formula	case	theory	remark	width of a shear domain wall in the Frenkel–Kontorova model [nm]
stack of two antiparallel MgI2 monolayers slipping from the AbC AcB to the AbC BaC stacking sequence	sites lettered from the bottom, anions in capitals	rev-vdW-DF2	the same calculation in r2SCAN+rVV10 missed its lab check; sensitive to the choice of valence shells	3.24
bilayer of H-MoSTe (Te-Mo-S from the bottom) on H-MoSTe (S-Mo-Te from the bottom) sliding from AbA BcB to AbA CaC stacking	sites lettered from the bottom, anions in capitals	rev-vdW-DF2	the same calculation in r2SCAN+rVV10 missed its lab check; sensitive to the choice of valence shells	4.04